## orthorhombic TiNi5 (space group Cmmm)
DFT-r2SCAN results
remark: without LO-TO splitting
highest zone-center phonon: 282 cm-1

## rhombohedral BaNi2Si (space group R-3m)
r2SCAN+rVV10 results
volume: 19.4 Å³/atom

## tetragonal ordered Ca0.5Sr1.5Zn (space group P4mm)
SCAN results
density of states within about 0.2 eV of the Fermi level: 0.816 states/eV per atom

## cubic copper germanide (space group Pm-3m)
SCAN+rVV10 results
volume: 12.1 Å³/atom